Calculated properties

We ran DFT-HSE06 on the CsGaSe₂ (100) surface (space group #15) (10.5 Å thin film) and found that its calculated bandgap energy is 3.0 eV. We ran LAK on ZrFeNi₄ (space group #216) and found that its calculated bandgap energy is 0.0 eV.